{"compound": "a-SiO2 surface, OH coverage 4.1 nm⁻²", "system": "reaction O-H* + O-AlMeCl* → (O)2AlCl* + CH4 (later ligand exchange; following O-H* + AlMe2Cl → O-AlMeCl* + CH4; the grafted Al is bonded to one O and one OH of the surface), surface supercell of 1.45 nm²", "method": "rev-vdW-DF2//r2SCAN+rVV10", "remark": "r2SCAN+rVV10 missed its lab check on barriers; one patch of a glass that a learned potential made", "activation energy Ea [eV]": 1.29, "reverse activation energy from the adsorbed products [eV]": 1.46}
{"compound": "Si(001)-(2×1):Cl surface, apart from the reacting sites", "system": "reaction Ge2H6(g) → GeH3* + GeH3* (dissociative adsorption) at the two atoms of one dimer (bare Si and bare Si), surface supercell of 2.36 nm²", "method": "RPBE//r2SCAN+rVV10", "remark": "r2SCAN+rVV10 missed its lab check on barriers; a lower path may exist", "ΔE‡ (from the adsorbed state) [eV]": 1.20, "transition state energy with respect to the isolated reactants [eV]": 1.13, "reverse reaction barrier [eV]": 2.62}
{"compound": "(0001) surface of ruthenium carrying 6.0 Cl per nm² on the terrace", "system": "etch step *RuCl + *Cl → RuCl2(g) (the Ru is an adatom, and takes Cl from the terrace), cell area 1.01 nm²", "method": "r2SCAN+rVV10", "remark": "not checked against measurements", "energy barrier [eV]": 0.14, "reverse activation energy from the adsorbed products [eV]": 0.06}
{"compound": "β-Si3N4(0001) surface terminated with 6.0 OH nm⁻² and 6.0 NH nm⁻²", "system": "reaction N-H* + Mo(NMe2)4 → N-Mo(NMe2)3* + HNMe2 (Mo(NMe2)4 = tetrakis(dimethylamido)molybdenum), supercell area of 1.50 nm²", "method": "HSE06-D3(BJ)//r2SCAN+rVV10", "remark": "r2SCAN+rVV10 missed its lab check on barriers; a higher saddle may lie on the way; an unconfirmed saddle; its electronic state is in doubt; the slab has a lower form", "barrier height measured from the adsorbed state [eV]": 1.27, "TS energy relative to separated reactants [eV]": 0.32}
{"compound": "bare W(110)", "system": "reaction [C4H10O3P]H* + MoO2Cl2 → [C4H10O3P]MoOCl2(OH)* at a full inhibitor layer of butylphosphonic acid (bound by BuPO3H2 → PC4H10O3* + ½ H2; 5.4 per nm²), 1.48 nm² cell", "method": "r2SCAN+rVV10", "remark": "not checked against measurements; the adsorbed precursor is ionized, so this holds only at about one per cell", "barrier height measured from the adsorbed state [eV]": 0.63}
{"compound": "Ge(001)-(2×1):H surface, apart from the reacting sites", "system": "reaction Si2H5* → SiH* + SiH4(g) (elimination from an adsorbed fragment; the group's SiH3 leaves with one of its own H atoms) at the two atoms of one dimer (Ge-Si2H5 and Ge-H), surface supercell of 2.56 nm²", "method": "r2SCAN+rVV10", "remark": "not checked against measurements", "E_act, measured from the start of the reaction coordinate [eV]": 1.88, "reverse activation energy from the adsorbed products [eV]": 0.09, "energetic span δE, max(Ej − Ei) with state j after state i, desorption included [eV]": 2.03}
{"compound": "otherwise clean Si(001)-(2×1) surface", "system": "reaction BH2* → BH* + H* (decomposition of an adsorbed fragment; the group's H moves to a surface Si atom that is three or more bonds from its site, and its B atom bonds to a surface Ge atom that is bonded to its site) at the two atoms of one dimer (Ge-BH2 and Ge-H), surface supercell of 2.36 nm²", "method": "RPBE//r2SCAN+rVV10", "remark": "r2SCAN+rVV10 missed its lab check on barriers; a state with two lone dangling bonds may have a lower, spin-polarized form; the surface rearranged as it relaxed", "activation energy Ea [eV]": 1.55, "reverse reaction barrier [eV]": 1.07}
{"compound": "amorphous Ta2O5 with 4.7×10¹⁴ OH/cm²", "system": "reaction MoO2Br2 → MoO2Br* + Br*, supercell area of 1.27 nm²", "method": "rev-vdW-DF2//r2SCAN+rVV10", "remark": "r2SCAN+rVV10 missed its lab check on barriers; a higher saddle may lie on the way; includes a surface proton's move; one patch of a glass that a learned potential made; other bonds change too; the saddle may be that of another motion; the slab has a lower form", "barrier height measured from the adsorbed state [eV]": 0.12}
{"compound": "stepped H-terminated 4H-SiC(0001) surface with bilayer-high steps", "system": "reaction SiH4(g) + H* → SiH3* + H2(g) (exchange with a surface group; the molecule's Si atom gives one of its own H atoms to the leaving group, and takes the surface's) at a surface C atom at a step's edge, surface supercell of 2.62 nm²", "method": "HSE06-D3(BJ)//r2SCAN+rVV10", "remark": "not checked against measurements; a higher saddle may lie on the way; the saddle covers only a later part of the step", "ΔE‡ (from the adsorbed state) [eV]": 3.31, "transition state energy with respect to the isolated reactants [eV]": 3.01, "reverse activation energy from the adsorbed products [eV]": 2.82, "energetic span δE, max(Ej − Ei) with state j after state i, desorption included [eV]": 3.31}
{"compound": "amorphous TiO2 with 4.1×10¹⁴ OH/cm²", "system": "reaction O-H* + Ru(C6H6)(chd) → O-Ru(C6H6)(chd·H)* (Ru(C6H6)(chd) = (benzene)(1,3-cyclohexadiene)ruthenium), supercell area of 1.46 nm²", "method": "r2SCAN+rVV10", "remark": "this method missed its lab check on barriers; a lower path may exist; one patch of a glass that a learned potential made", "barrier height measured from the adsorbed state [eV]": 0.51, "TS energy relative to separated reactants [eV]": -0.61}
{"compound": "clean amorphous InGaZnO4 surface", "system": "etch step CCl4(g) → CCl3 (on 1 Ga and 1 O) + Cl (on 2 Zn) (CCl4 breaking its C-Cl bond), cell area 1.16 nm²", "method": "r2SCAN+rVV10", "remark": "not checked against measurements; one patch of a glass that a learned potential made; the saddle may be that of another motion", "barrier height measured from the adsorbed state [eV]": 0.44, "TS energy relative to separated reactants [eV]": -0.60, "Ea,rev [eV]": 2.45, "highest overall barrier between any state and a later state on the energy profile [eV]": 0.44}
{"compound": "uncovered Mo(110) surface", "system": "reaction SiH4 → SiH3* + H* (dissociative adsorption), surface supercell of 1.12 nm²", "method": "RPBE//r2SCAN+rVV10", "remark": "r2SCAN+rVV10 missed its lab check on barriers", "ΔE‡ (from the adsorbed state) [eV]": 0.01, "transition state energy with respect to the isolated reactants [eV]": -1.81, "reverse reaction barrier [eV]": 0.33}
{"compound": "clean (111) surface of copper", "system": "reaction EtSH → SH* + C2H5* (EtSH = ethanethiol), supercell area of 0.88 nm²", "method": "r2SCAN+rVV10", "remark": "this method missed its lab check on barriers", "barrier height measured from the adsorbed state [eV]": 0.97, "TS energy relative to separated reactants [eV]": 0.04}
{"compound": "amorphous Al2O3 with 7.2 OH per nm²", "system": "reaction OH* + BuCCH → C6H9* + H2O (BuCCH = 1-hexyne), 1.11 nm² cell", "method": "HSE06-D3(BJ)//r2SCAN+rVV10", "remark": "r2SCAN+rVV10 missed its lab check on barriers; includes a surface proton's move; one patch of a glass that a learned potential made; the slab has a lower form", "barrier height measured from the adsorbed state [eV]": 1.26}